| Formula | Symmetry | System | Functional | Remark | Result |
|---|---|---|---|---|---|
| NbTeBr3 | P2/c | - | DFT-HSE06 | - | calculated band gap E_g 1.57 eV |
| Na2LaBiTe4 | C2/m | - | HSE06+D3 | - | calculated lowest direct bandgap 2.13 eV; ρ_calc 6.02 g/cm3; formation energy ΔE_cp relative to the most competing phases 8 meV/atom |
| SmZrF7 | P2_1 | - | DFT-PBE | 4f levels left out | calculated band gap E_g 6.12 eV |
| TlAlSi2S6 | P1 | - | DFT-HSE06 | - | calculated lowest direct bandgap 4.17 eV |
| KSrBi | Pnma | - | DFT-HSE06 | - | calculated lowest direct bandgap 1.28 eV |
| Na2AuSb | Cmcm | - | HSE06 with spin-orbit coupling | - | minimum direct gap minus fundamental gap from HSE06 with spin-orbit coupling 0.06 eV; SOC-induced band gap narrowing (HSE06) 0.12 eV |
| Li3B2O4F | Amm2 | - | DFT-r2SCAN | - | mean atomic volume 9.1 Å³ per atom |
| NaTiS2 | R-3m | double counting: fixed, kelvin: 600 | PBEsol+DMFT at 600 K with a fixed double counting | - | proportion of states on the magnetic ions at the poorer edge of the DMFT band gap, defined as 0 if the gap is absent or set by a broad band 0.0 % |
| NdPtIn | Pnma | - | DFT-PBE | - | mean atomic volume 23.5 Å³ per atom |
| Cu2PdCl4 | C2/m | - | HSEsol | - | formation energy ΔE_cp relative to the most competing phases 16 meV/atom |
| La3Pb5 | Cmcm | - | DFT-r2SCAN | - | mean atomic volume 31.3 Å³ per atom |
| EuV2As2 | I4/mmm | - | DFT-PBE | - | enthalpy of formation -0.73 eV/atom |
| NaCa2Ta3O10 | I-4m2 | - | r2SCANh | - | calculated lowest direct bandgap 4.02 eV; calculated fundamental gap including spin–orbit effects 3.53 eV; ρ_calc 6.05 g/cm3; formation energy ΔE_cp relative to the most competing phases 68 meV/atom |
| LiOsB | Fdd2 | - | DFT-r2SCAN | - | mean atomic volume 12.0 Å³ per atom |
| NaTaSe2 | P63/mmc | - | DFT-HSE06 | - | calculated band gap E_g 0.92 eV |
| Cs3Au2Br | P4/mmm | - | DFT-HSE06 | - | calculated band gap E_g 1.99 eV |